Calculated properties

tetragonal Gd4Co3Ga16 (space group P4/mmm, no. 123), (102) face / DFT (r2SCAN) / surface energy σ: 1.31 J/m^2
4Hb-TaS2, (0001) face / r2SCAN+rVV10 / surface energy σ: 0.21 J/m^2
monoclinic AlSn16(BF4)7F28 (space group Cm, no. 8), (001) face / r2SCAN+rVV10 / surface energy σ: 0.17 J/m^2
SrZnAl (space group Pnma), (101) surface / DFT (r2SCAN) / surface energy σ: 0.52 J/m^2
monoclinic MgXe7I8F56 (space group C2/m, no. 12), (20-1) face / r2SCAN+rVV10 (remark: perhaps lowered by a distortion) / surface energy σ: 0.21 J/m^2
monoclinic Cu4ZnGe2S7 (space group Cc, no. 9), (11-1) face / DFT (r2SCAN) / surface energy σ: 0.39 J/m^2
orthorhombic La2AuSi3 (space group Fmmm, no. 69), (012) face / DFT (r2SCAN) / surface energy σ: 1.03 J/m^2
orthorhombic MgNiAl4 (space group Cmcm, no. 63), (150) face, nonmagnetic calculation / DFT (r2SCAN) / surface energy σ: 1.20 J/m^2
tetragonal La4Sb3O4 (space group I4/mmm, no. 139), (101) face / r2SCAN+rVV10 / surface energy σ: 0.75 J/m^2
Li2Pb2S3 (space group R-3m), (01-15) surface / r2SCAN+rVV10 / surface energy σ: 0.37 J/m^2
Hf12TiN7 (space group R-3), (10-11) surface / DFT (r2SCAN) / surface energy σ: 2.06 J/m^2
In2TeSe (space group R3m), (11-20) surface / DFT (r2SCAN) / surface energy σ: 0.51 J/m^2
orthorhombic NbMoB (space group Cmcm, no. 63), (151) face / DFT (r2SCAN) / surface energy σ: 3.19 J/m^2
Mg8In7WF40 (space group C2), (010) surface / DFT (r2SCAN) / surface energy σ: 0.47 J/m^2
orthorhombic TiVIr2 (space group Cmcm, no. 63), (311) face / DFT (r2SCAN) / surface energy σ: 2.90 J/m^2
monoclinic ScSb15Br48 (space group Cm, no. 8), (10-1) face / r2SCAN+rVV10 / surface energy σ: 0.17 J/m^2
hexagonal Zr6NiBi2 (space group P-62m, no. 189), (11-21) face, nonmagnetic calculation / DFT (r2SCAN) / surface energy σ: 1.52 J/m^2
monoclinic Zn16Ti7SnO32 (space group C2/m, no. 12), (021) face / DFT (r2SCAN) / surface energy σ: 1.10 J/m^2
orthorhombic BaAu2In2 (space group Pnma, no. 62), (101) face / DFT (r2SCAN) / surface energy σ: 0.70 J/m^2
tetragonal BaAg6Sn2 (space group P4/mmm, no. 123), (001) face / r2SCAN+rVV10 / surface energy σ: 0.89 J/m^2
Pd4AuB (space group C2/m), (11-2) surface / DFT (r2SCAN) / surface energy σ: 1.55 J/m^2
HfAs2 (space group Pnma), (101) surface / DFT (r2SCAN) / surface energy σ: 1.12 J/m^2
HfZr3O (space group R-3), (3-1-21) surface / DFT (r2SCAN) / surface energy σ: 1.99 J/m^2
hexagonal Ti2MnFe3 (space group P63/mmc, no. 194), (10-11) face / DFT (r2SCAN) / surface energy σ: 2.61 J/m^2
tetragonal MgZr4O4N (space group I4/m, no. 87), (310) face / DFT (r2SCAN) / surface energy σ: 1.30 J/m^2
triclinic CaMg15Cd8Te8Se16 (space group P1, no. 1), (-111) face / DFT (r2SCAN) / surface energy σ: 0.37 J/m^2
tetragonal K2ZnSnTe4 (space group I-42m, no. 121), (211) face / DFT (r2SCAN) / surface energy σ: 0.28 J/m^2
rhombohedral Hf3TiN4 (space group R-3m, no. 166), (01-15) face / DFT (r2SCAN) / surface energy σ: 1.89 J/m^2
orthorhombic La5Al2 (space group Ibam, no. 72), (110) face / DFT (r2SCAN) / surface energy σ: 0.85 J/m^2
monoclinic Bi2Ti4O11 (space group C2/m, no. 12), (110) face / DFT (r2SCAN) / surface energy σ: 0.65 J/m^2
tetragonal MgZnSe2 (space group I-42d, no. 122), (103) face / DFT (r2SCAN) / surface energy σ: 0.59 J/m^2
tetragonal Nb3Ga2 (space group P4/mbm, no. 127), (100) face / DFT (r2SCAN) / surface energy σ: 2.40 J/m^2